- the gas-phase dissociative ionization e⁻ + B(AsH3) → B⁺ + AsH3 + 2 e⁻: ωB97M-V//ωB97X-D3(BJ) (remark: not checked against measurements) thermochemical threshold energy at 0 K 8.43 eV
- amorphous SiO2 with 4.1 OH per 100 Å² of surface, reaction O-[C4H12NSi]* + MoOF4 → O-MoOF3* + [C4H12NSi]F at a full inhibitor layer of bis(dimethylamino)dimethylsilane (bound by SiMe2(NMe2)2 + H* → SiC4H12N* + C2H7N; 2.1 per nm²), surface cell area 1.45 nm²: HSE06-D3(BJ)//r2SCAN+rVV10 (remark: not checked against measurements; one patch of a glass that a learned potential made; the slab has a lower form) transition-state energy (relative to the separated reactants) 1.17 eV, activation barrier (from the adsorbed state) 2.14 eV, reaction energy (from the separated reactants to the adsorbed products) 0.05 eV, reaction energy (from the separated reactants to the separated products) 0.11 eV
- monoclinic HfO2, In at the Hf position complexed with an O vacancy, charge +2, spin 1/2, on the O site with 3 Hf at a mean 2.08 Å, about C1 symmetry, nucleus: O with 2 Hf at 2.19 to 2.27 Å, 1 In at 2.20 Å and 1 O at 2.50 Å, with the most spin: HSE06 isotropic ¹⁷O hyperfine coupling a -49.7 MHz, axial ¹⁷O hyperfine coupling b (A∥ = a + 2b) -117 MHz, quadrupole coupling eQVzz/h of ¹⁷O -12.9 MHz, field-gradient asymmetry η 0.26, net spin on the atom (in its Voronoi cell) 0.777 electrons, net s spin on the atom (in its PAW sphere) 0.012 electrons
- product complex for the gas-phase ligand-exchange reaction MoOCl4 + Al(CH3)3 → MoO(CH3)Cl3 + Al(CH3)2Cl, spin-zero state: r2SCAN-D4//ωB97X-D3(BJ) (remark: not checked against measurements) enthalpy at 298 K relative to the separated reactants -143.3 kJ/mol
- LaF3(0001), ligand transfer F* + Si(CH3)4 → CH3* + SiF(CH3)3, which hands CH3 to a top La atom (originally bonded to 9 F), 1.33 nm² supercell: r2SCAN+rVV10 (remark: this method missed its lab check on barriers; includes a rearrangement after desorption) overall barrier (largest rise from any state to a later one, desorption included) 2.11 eV
- rearranged form of bare β-Si3N4(0001), recoil ejection of N from the surface, kick 50° from the outward normal at a random open azimuth to the N atom, which has 2 N-Si bonds to the surface and is outermost, 1.50 nm² cell at 0 K: r2SCAN molecular dynamics (remark: not checked against measurements; from the kinematics of one elastic head-on hit from behind, so not a sputtering threshold) minimum He ion energy to give the threshold recoil 15.0 eV, minimum Ne ion energy to give the threshold recoil 10.7 eV, minimum Ar ion energy to give the threshold recoil 13.5 eV, minimum Kr ion energy to give the threshold recoil 21.2 eV, minimum Xe ion energy to give the threshold recoil 29.8 eV, minimum electron energy to give the threshold recoil 62.5 keV
- wz-Al0.75Sc0.25N with a cation-site Ga concentration of 8.33%, uniform switching path through layered-hexagonal, (0001) film, ε_biax = 0%, one quasirandom Al32Sc12Ga4N48 cell: r2SCAN spontaneous polarization (half the charge switched along c) 118.4 μC/cm²
- sinoite (Si2N2O), P at the Si position, charge -2, spin 1/2, about C1 symmetry, nucleus: N with 2 Si at 1.72 Å and 1 P at 1.76 Å, 1.76 Å from the atom with the most spin: r2SCAN on HSE06 geometries (remark: this charge is never the stable one) quadrupole coupling eQVzz/h of ¹⁴N -2.69 MHz, net spin on the atom (in its Voronoi cell) 0.062 electrons
- (Sr, Sn)-codoped w-AlN with Sr on 4.17% and Sn on 4.17% of cation sites, σ = 0, Al44Sr2Sn2N48 SQS (one configuration), homogeneous P reversal, wurtzite → h-BN-like → inverted wurtzite: r2SCAN+rVV10 volume per cation site (at the transition state) 20.61 Å³, c/a ratio (at the transition state) 1.284, theoretical band gap (at the transition state) 2.82 eV
- Ru(CO)4(ads) on O-precovered Ru(0001) with an O areal density of 7.9 × 10^14 cm⁻², supercell area of 1.02 nm²: r2SCAN+rVV10//rev-vdW-DF2 (remark: the same calculation in rev-vdW-DF2 missed its lab check on clean surfaces) adsorption energy (negative if bound) -3.22 eV
- the reaction Al(N(CH3)2)(hfac)* → Al(N(CH3)2)* + hfac* on Al-terminated θ-CuAl2(001), hfac: hexafluoroacetylacetonate: optB88-vdW//rev-vdW-DF2 (remark: this method puts whole depositions too far uphill; the surface itself rearranges) reaction energy (each species adsorbed separately) 0.28 eV
- zincblende InP in F-43m, No. 216, Sn at the P position, net charge -1 e: r2SCAN + T-matrix (remark: not checked against measurements; the defect's scattering is probably a little low; a weak resonance can come from the cell's size) resonant phonon-scattering frequency 1.5 THz
- hydrolysis of the Si–O bond of Si(CH3)2(OH)-OSi(OH)3 (a low-k organosilicate cluster model) in aqueous solution, associative pathway in pure water, 3 extra explicit H2O: ωB97M-V/SMD//B3LYP-D4 (remark: this method missed its lab check; the change with temperature is unreliable) Gibbs energy barrier at 80 °C (largest rise from the reactants or any minimum reached first) 140.2 kJ/mol, log10 of the Eyring rate per bond in s⁻¹ (80 °C, in pure water) -7.9, Gibbs energy barrier at 160 °C (largest rise from the reactants or any minimum reached first) 155.8 kJ/mol, log10 of the Eyring rate per bond in s⁻¹ (160 °C, in pure water) -5.8
- Cu in Fm-3m, No. 225, Mo diffusing by the vacancy mechanism, occupying the Cu lattice site, associated with a missing Cu atom: optB86b-vdW on r2SCAN geometries (remark: the same calculation in r2SCAN missed its lab check on differences between solutes) activation energy of diffusion with equilibrium vacancies 2.00 eV, activation energy of diffusion at a fixed vacancy concentration 0.86 eV
- SrTiO3 in Pm-3m, No. 221, cubic perovskite structure, in tension along [110], other stresses relaxed: r2SCAN (remark: in r2SCAN the structure is unstable, or nearly so, even before it's strained; run without spin, though a magnetic state lies lower at the highest stress) strain energy (at 30% tensile strain) 680.1 meV/atom, strain energy (at 32.5% tensile strain) 774.3 meV/atom, strain energy (at 35% tensile strain) 871.1 meV/atom, strain energy (at 37.5% tensile strain) 969.8 meV/atom, strain energy (at 40% tensile strain) 1069.6 meV/atom, strain energy (at 42.5% tensile strain) 1169.5 meV/atom
- InGaZnO4 in P2/m, No. 10, W at the In position complexed with an In vacancy, cation-ordered structure, lowest-energy configuration for each charge state: r2SCAN (remark: not checked against measurements) transition level above valence band (+1/0) 0.07 eV, pressure coefficient of the transition level's height above the valence band (+1/0) -3 meV/GPa, pressure coefficient of the transition level's depth below the conduction band (+1/0) 23 meV/GPa
- a-InGaZnO (In:Ga:Zn = 2:2:1), Ga atom (bonded to 5 O at 1.89 to 2.00 Å), pristine, quenched model 6: LAK on r2SCAN geometries (remark: such values missed their lab check; a learned potential made the glass) quadrupole coupling C_Q of ⁷¹Ga 20.2 MHz
- bare (111) surface of cubic bixbyite In2O3, etch step CHF3(g) → CHF2 (on 1 O) + F (on 2 In) (CHF3 breaking its C-F bond), cell area 1.78 nm²: rev-vdW-DF2//r2SCAN+rVV10 (remark: not checked against measurements) activation barrier (from the adsorbed state) 1.70 eV, transition-state energy (relative to the separated reactants) 1.24 eV, reverse barrier 3.17 eV, overall barrier (largest rise from any state to a later one) 1.70 eV
- CaF2 in Fm-3m, Zr on Ca's site: r2SCAN with HSE06 band edges (remark: such peaks were too low in GaN) emission peak if radiative (hole capture at charge +1) 4.62 eV
- reactant complex of the gas-phase reaction HfCpCl3 + Si(OH)(NH2)3 → Hf(OSi(NH2)3)CpCl2 + HCl, singlet; second reactant: a molecular model of a silanol on nitride; surface modeled: silicon nitride: ωB97X-D3(BJ) Hf-Cl distance (bond that the reaction breaks) 2.51 Å, Hf-Cl Mayer bond order (bond that the reaction breaks) 0.87, H-O distance (bond that the reaction breaks) 0.97 Å, H-O Mayer bond order (bond that the reaction breaks) 0.90, Hf-O distance (bond that the reaction forms) 2.35 Å, Hf-O Mayer bond order (bond that the reaction forms) 0.33
- Ir(111), with a quarter layer of O in fcc hollows (2×2), N atom (bonded to 2 C and Si; one of 2 alike) of intact adsorbed SiMe2(NMe2)2, coverage 0.98 per nm²: r2SCAN on r2SCAN+rVV10 geometries Bader charge of N (ground state) -1.54 e, Bader charge of N (with the core hole, counting its charge) -1.35 e, adsorbate's gain of Bader electrons with the core hole (which overstates the charge transfer) 0.53
- gas-phase dissociative electron attachment e⁻ + YEtCl2 → YCl2⁻ + C2H5: r2SCAN-D4//ωB97X-D3(BJ) (remark: not checked against measurements) thermochemical threshold energy at 0 K 1.44 eV
- TiSi in Pnma, free-standing 0.18 nm thick (010) film, 1 atomic layer, 300 K, current along [100]: RPBE on rescaled r2SCAN geometries (remark: not checked against measurements; partly reconstructed from the ideal cut; functionals differ widely on its moments) ballistic conductance per width (Fermi level shifted by -0.2 eV) 0.740 G₀/nm, ballistic conductance per width (Fermi level shifted by -0.1 eV) 0.379 G₀/nm, ballistic conductance per width (Fermi level shifted by +0.1 eV) 0.294 G₀/nm, ballistic conductance per width (Fermi level shifted by +0.2 eV) 1.38 G₀/nm
- rocksalt MgO, Ge at the Mg position, +2 charge state, 1 × 10²⁰ defects per cm³, excluding phonon scattering by free carriers: HSE06 (partly with r2SCAN force constants) + T-matrix and Boltzmann transport (remark: the same calculation in r2SCAN missed its lab check on dopants that give free carriers; the defect's scattering is probably a little low) lattice thermal conductivity at 200 K 63.8 W/(m K), lattice thermal conductivity at 400 K 32.8 W/(m K), lattice thermal conductivity at 600 K 21.6 W/(m K)
- adsorbed Si2H6 on bare W(110), molecularly adsorbed at 0.88 per nm²: r2SCAN+rVV10 (remark: partly dissociated, with a bond stretched by over 18%; at best metastable, as a reacted form is lower in r2SCAN+rVV10) work function change on adsorption -0.40 eV
- product complex for the gas-phase ligand-exchange reaction HfCl4 + Zn(C2H5)2 → Hf(C2H5)Cl3 + Zn(C2H5)Cl, spin-zero state: ωB97X-D3(BJ) Hf-Cl distance (bond that the reaction breaks) 2.59 Å, Hf-Cl Mayer bond order (bond that the reaction breaks) 0.54, Zn-C distance (bond that the reaction breaks) 4.44 Å, Zn-C Mayer bond order (bond that the reaction breaks) 0.00, Hf-C distance (bond that the reaction forms) 2.17 Å, Hf-C Mayer bond order (bond that the reaction forms) 1.07
- AlMe2Cl adsorbed on chlorinated rutile TiO2(110), with 2.6 terminal Cl and 2.6 bridging Cl per nm², coverage 0.87 per nm², intact: ωB97M-V//r2SCAN+rVV10 (remark: not checked against measurements; depends on the slab's thickness; counts from the monomer, though the vapour can be largely dimers; at best metastable, as a reacted form is lower in r2SCAN+rVV10) adsorption energy (negative if bound) -1.72 eV
- diamond cubic Si in Fd-3m, No. 227, Tc interstitial, μ_tot(q = 0) = 1 μB, μ_tot(q = -1) = 2 μB: r2SCAN (remark: such barriers missed their lab check, and real ones can be far lower) classical capture barrier from the configuration-coordinate curves (electron capture at charge 0) 0.22 eV, Marcus capture barrier (electron capture at charge 0) 0.19 eV
- Mo on an outer site of N in free-standing monolayer MoSi2N4: HSE06 (remark: such sites, shapes and spins missed their lab check) net spin moment (charge 0) 3 μB, net spin moment (charge -1) 2 μB
- α-Ga2O3 in R-3c, interstitial Zn: DD-RSH-CAM distance from the Zn atom to its nearest neighbour, O (charge +2) 2.03 Å
- Sc3Ni4Ge4 in Immm, r2SCAN structure, axes a < b < c: LAK + Boltzmann transport with a constant relaxation time (remark: the same calculation in r2SCAN missed its lab check on Hall coefficients for a constant mean free path) ordinary weak-field Hall coefficient at 295 K (negative if electron-like) (field along a) 4.46 ×10⁻¹⁰ m³/C, ordinary weak-field Hall coefficient at 295 K (negative if electron-like) (field along b) 2.45 ×10⁻¹⁰ m³/C, ordinary weak-field Hall coefficient at 295 K (negative if electron-like) (field along c) 2.36 ×10⁻¹⁰ m³/C, ordinary weak-field Hall coefficient at 295 K (negative if electron-like) (averaged over directions) 3.09 ×10⁻¹⁰ m³/C
- W2C in P-31m, No. 162, Ti interstitial: RPBE on r2SCAN geometries (remark: not checked against measurements) solution energy (against bulk Ti) 4.26 eV